{"compound": "Al-terminated NiAl(100) with one Al atom in the surface plane replaced by C", "system": "relaxed C position: off-site", "method": "r²SCAN+rVV10 on rescaled rev-vdW-DF2 geometries", "remark": "the same calculation in rev-vdW-DF2 missed its lab check on pure metals; the clean slab may be magnetic", "substitution energy (C taken from gaseous CH4 minus 2 H2, Al returned to solid Al) [eV]": 2.96}
{"compound": "(CH3)2NNH2* dissociation into N(CH3)2* and NH2* on Mo(110) with 2.9 preadsorbed (CH3)3CN per nm²", "system": "1.75 nm² of surface per periodic cell", "method": "r²SCAN+rVV10//rev-vdW-DF2", "remark": "the same calculation in rev-vdW-DF2 missed its lab check on clean surfaces' barriers; the clean surface's cell may differ in width", "energy of the transition state less that on the clean surface, both relative to the gas [eV]": 1.28}
{"compound": "intermediate 2 of the aqueous Zr(OH)3-OZr(OH)3 + HF reaction (Zr-O bond breaking, cluster model of ZrO2)", "system": "no further explicit waters, etchant at 1 mol/L, a path on which the metal first binds the new group; at this point: with the bond whole and a new group other than water on the metal", "method": "B3LYP-D4/C-PCM", "Zr-O distance (bond to the leaving group) [Å]": 2.266, "Zr-F distance (new bond) [Å]": 2.005, "angle between the new bond and the bond to the leaving group [degrees]": 178}
{"compound": "hexagonal La2O3", "space_group": "P-3m1", "system": "Si on La's site next to a vacancy of La, charge -2, C1 but nearly Cs symmetry, local vibrational mode: the highest of 5, mainly a stretch of O-Si", "method": "r2SCAN", "share of the mode's kinetic energy (on the defect's Si)": 0.47, "share of the mode's kinetic energy (on an O 1.64 Å from the defect's Si)": 0.37, "share of the mode's kinetic energy (on an O 1.65 Å from the defect's Si)": 0.11, "angle of the motion from the c axis (for the defect's Si) [degrees]": 53}
{"compound": "aluminum nitride (AlN)", "system": "B(Al)–V(Al) pair, charge -1, spin 1, about C1 symmetry, nucleus: Al with 4 N at 1.87 to 1.93 Å, 4.55 Å from the atom with the most spin", "method": "PBEsol on HSE06 geometries", "remark": "the isotropic part lacks core polarization", "isotropic ²⁷Al hyperfine coupling a [MHz]": -10.2, "axial ²⁷Al hyperfine coupling b (A∥ = a + 2b) [MHz]": 0.35}
{"compound": "Si(100)-(2×1):H with H–Si–Si–H dimers", "system": "Sb atom (in C4H10O2Sb; bonded to 2 O, and to Si of the surface) of the adsorbed product of the step Si-H* + Sb(OEt)3 → Si-Sb(OEt)2* + EtOH, areal coverage of 0.85 per square nanometer", "method": "r²SCAN+rVV10", "remark": "the product may have lower forms", "shortest bond length Sb-O [Å]": 1.97, "longest bond length Sb-O [Å]": 1.98, "bond length Sb-Si (to the surface) [Å]": 2.62, "height above the adsorbate-free surface's top heavy atom [Å]": 2.3}
{"compound": "amorphous In-Ga-Zn-O (In:Ga:Zn = 2:1:3)", "system": "O atom (bonded to 1 In, 1 Ga and 2 Zn; 3.23 Å from the defect) at interstitial H (charge -1; as a hydroxyl; nearest metals Zn at 2.4 Å, Ga at 2.5 Å, Ga at 2.5 Å, Ga at 2.6 Å and Zn at 3.3 Å)", "method": "HSE06 on r²SCAN geometries", "remark": "such values missed their lab check; a learned potential made the glass; metals trap two of the electrons, and in HSE06 such forms are almost never as stable as charge +1; includes a lasting rearrangement of the glass", "quadrupole coupling C_Q of ¹⁷O [MHz]": -3.89}
{"compound": "monoclinic (P21/c) ZrO2 with Al on 6.25% of the cation sites and Ta on 6.25% of the cation sites", "system": "clamped to the polar phase's (001) plane at +2% biaxial strain, in its own lowest orientation, one quasi-random Zr28Al2Ta2O64 cell", "method": "r²SCAN+rVV10", "mean bond length of Al [Å]": 1.943, "mean bond length of Ta [Å]": 2.038}
{"compound": "the reaction NO* → N* + O* on Si-terminated HfSi(210) (axes b < c < a)", "method": "rev-vdW-DF2", "N-O distance in the transition state (breaking bond) [Å]": 1.89, "magnitude of the transition state's imaginary frequency (rigid slab) [cm-1]": 476, "net Bader charge on the adsorbate in the transition state [e]": -2.16, "zero-point correction to the forward barrier [eV]": -0.05}
{"compound": "gallium nitride (GaN)", "system": "In(Ga)–Mg(Ga) pair, defect charge of -1", "method": "r2SCAN", "remark": "such values missed their lab check, which had only other elements", "initial-state Ga 2p binding-energy shift from the perfect crystal (mean over 4 atoms 2.8 Å from the defect's centre) [eV]": -0.52, "initial-state Ga 2p binding-energy shift from the perfect crystal (one atom 3.5 Å from the defect's centre) [eV]": -0.47, "initial-state Ga 2p binding-energy shift from the perfect crystal (one atom 3.9 Å from the defect's centre) [eV]": -0.41, "initial-state Ga 2p binding-energy shift from the perfect crystal (mean over 2 atoms 4.2 Å from the defect's centre) [eV]": -0.47, "initial-state Ga 2p binding-energy shift from the perfect crystal (mean over 2 atoms 4.5 Å from the defect's centre) [eV]": -0.46}
{"compound": "clean Au(111) single-crystal surface", "system": "ordered monolayer of the alkyne C12H5F17 (R-C≡CH → RCC* + ½ H2, R = 1H,1H,2H,2H-perfluorodecyl)", "method": "r²SCAN+rVV10 on rev-vdW-DF2 geometries", "remark": "this kind of calculation missed its lab check; without the herringbone reconstruction", "packing density with the lowest energy per molecule (out of 2.29, 2.75 and 3.43) [molecules/nm²]": 3.43}
{"compound": "bare InP(110)", "system": "Cl atom (bonded to Mo; Cl-Mo 2.42 Å) of intact adsorbed MoO2Cl2, coverage 0.68 per nm²", "method": "HSE06 ΔSCF on r²SCAN+rVV10 geometries", "remark": "not checked against measurements; less sure, as electrons probably drifted into a level that the hole pulls down", "core-level Cl 2p3/2 binding-energy shift (relative to Cl bonded to Mo in gaseous MoO2Cl2) [eV]": -3.46}
{"compound": "interstitial O in amorphous Ga2O3", "system": "at a site where it rests at charge 0 as a peroxide ion, with O bonded to Ga at 1.93 Å, Ga at 1.95 Å, and O bonded to Ga at 1.93 Å", "method": "r2SCAN", "remark": "a learned potential made the glass; not checked against measurements, and a related check on crystals missed; a single hole may be bound too weakly; one site in one model; includes a lasting rearrangement of the glass", "effective correlation energy U [eV]": -0.45}
{"compound": "amorphous In-Ga-Zn-O (In:Ga:Zn = 5:1:3)", "system": "12 O atoms (those within 4 Å of the defect) at interstitial H (charge -1; as H on metal; nearest metals Zn at 1.7 Å, In at 1.9 Å, In at 2.7 Å, In at 3.3 Å and Ga at 3.3 Å)", "method": "r2SCAN", "remark": "not checked against measurements; a learned potential made the glass; usually not the lowest form at this charge; without the cell's charged background, about 0.2 eV higher per unit of positive charge", "mean initial-state O 1s binding-energy shift (relative to the same atoms without the defect) [eV]": -0.19}
{"compound": "amorphous In-Ga-Zn-O (In:Ga:Zn = 2:3:1)", "system": "O atom (neighbours Ga at 1.99 Å (which has 5 O), Ga at 2.04 Å (5 O), In at 2.13 Å (4 O), In at 2.20 Å (6 O); 2.48 Å from the defect) at interstitial H (charge -1; as H on metal; nearest metals Ga at 1.7 Å, In at 1.9 Å, Ga at 2.8 Å, Ga at 3.0 Å and Ga at 3.0 Å)", "method": "HSE06 on r²SCAN geometries", "remark": "such values missed their lab check; a learned potential made the glass; usually not the lowest form at this charge", "quadrupole coupling C_Q of ¹⁷O [MHz]": 2.20, "field-gradient asymmetry η": 0.78}
{"compound": "isolated Cu adatom on Mg(0001) at an A step (square microfacet)", "method": "transition-state theory on RPBE with r²SCAN+rVV10's prefactor", "remark": "the same calculation in r2SCAN+rVV10 missed its lab check on barriers; the adatom is metastable, as it's lower once it enters or rearranges the surface; the prefactor is assumed, and may be tenfold off; only a scale, as the barrier is under 3 kT", "rate per path of descending the step by exchange (25 °C) [s⁻¹]": 6.9e+11, "rate per path of descending the step by exchange (100 °C) [s⁻¹]": 7.7e+11, "rate per path of descending the step by exchange (250 °C) [s⁻¹]": 8.7e+11, "rate per path of descending the step by exchange (400 °C) [s⁻¹]": 9.3e+11}
{"compound": "gaseous Y(vinyl)3⁺", "system": "doublet, rearranged, cation of: trivinylyttrium", "method": "ωB97X-D3(BJ)", "zero-point energy [eV]": 3.461}
{"compound": "reaction Ru(dmbd)(CO)3* → Ru(dmbd)(CO)2* + CO* on Ru(10-15)", "system": "dmbd: 2,3-dimethylbutadiene", "method": "harmonic transition-state theory on r²SCAN+rVV10//rev-vdW-DF2", "remark": "the same calculation in rev-vdW-DF2 missed its lab check on barriers; an earlier saddle may be higher; it probably has a faster way to split", "log10 of the forward rate constant in s⁻¹ (200 °C)": 13.0, "log10 of the forward rate constant in s⁻¹ (300 °C)": 12.9, "log10 of the forward rate constant in s⁻¹ (400 °C)": 12.8}
{"compound": "hexagonal niobium silicide (NbSi2)", "space_group": "P6222", "system": "solute Sc atoms, rich limits from the elemental reference phases or the onset of spontaneous vacancy formation, neglecting secondary compound phases", "method": "r2SCAN", "remark": "this method missed its lab check; this route is in doubt", "equilibrium activation energy of diffusion by Nb vacancies, from its most stable site (Nb-rich) [eV]": 8.70, "equilibrium activation energy of diffusion by Nb vacancies, from its most stable site (Si-rich) [eV]": 6.98}
{"compound": "beta-Si3N4", "system": "Ge(Si)–Ge(Si) pair, total spin moment of 0 μB in the 0 charge state and 1 μB in the -1 charge state", "method": "DD-r²SCAN + one-dimensional multiphonon theory with HSE06 coupling", "remark": "one charge is never the lowest (negative U); the pair isn't bound at some charges; the carrier changes its orbital on the way; from an extrapolated curve; such values missed their lab check badly, and real capture can be far faster", "direct multiphonon capture cross-section at 300 K (electron capture at charge 0) [cm²]": 2.2e-15}
{"compound": "intermediate of the gas-phase ligand exchange Cu(P(CH3)3)Cp + Al(CH3)3 → Cu(P(CH3)3)(CH3) + Al(CH3)2Cp", "system": "singlet state, after bond formation but before bond cleavage", "method": "PW6B95-D3(BJ)//ωB97X-D3(BJ)", "remark": "not checked against measurements", "enthalpy at 298 K relative to the separated reactants [kJ/mol]": -56.4}
{"compound": "alpha-quartz SiO2", "space_group": "P3221", "system": "Tc(Si), charge 0, spin 1/2, about C2 symmetry, nucleus: Si with 4 O at 1.61 to 1.62 Å, 3.16 Å from the atom with the most spin, mean of 2 alike", "method": "HSE06", "remark": "the ground state is unsure; the isotropic part lacks core polarization", "principal ²⁹Si hyperfine value (smallest in size) [MHz]": -17.3, "principal ²⁹Si hyperfine value (middle in size) [MHz]": -17.5, "principal ²⁹Si hyperfine value (largest in size) [MHz]": -22.6}
{"compound": "a-HfO2 functionalized with OH at 6.7 groups/nm²", "system": "O atom (bonded to C; one of 2 alike) of intact adsorbed Co(CO)3(NO), areal coverage of 0.84 per square nanometer", "method": "r²SCAN on r²SCAN+rVV10 geometries", "remark": "one small patch, and a learned potential made the glass; less sure, as electrons probably drifted into a level that the hole pulls down", "Bader charge of O (with the core hole, counting its charge) [e]": -0.67, "adsorbate's gain of Bader electrons with the core hole (which overstates the charge transfer)": 0.24}
{"compound": "interstitial oxygen near the 4H-SiC(1-100)/SiO2 interface", "system": "0.1 Å inward from interface 2 in amorphous SiO2, bonded to 1 C + 2 Si at q = +2 and to 2 Si at q = -2", "method": "TASK", "remark": "one site in one model; shallow levels aren't counted; its rebonding leaves an atom further out short of a bond; its depth differs with its charge", "stable charge with the Fermi level at the VBM of 4H-SiC [e]": 1, "stable charge with the Fermi level at the CBM of 4H-SiC [e]": -2}